| formula | symmetry | method | stiffness matrix element C44 [GPa] | ν (Hill average) | longitudinal wave velocity of the polycrystalline aggregate [km/s] | v_t (polycrystal) [km/s] | Debye temperature Θ_D from the average sound velocity [K] |
|---|---|---|---|---|---|---|---|
| KSnBi | P63mc | LDA | 15.00 | 0.264 | 2.729 | 1.545 | 155.3 |
| CaBGeH | P3m1, trigonal | PET-OMAD-S (machine-learned potential) | 59.93 | 0.142 | 6.754 | 4.364 | 608.4 |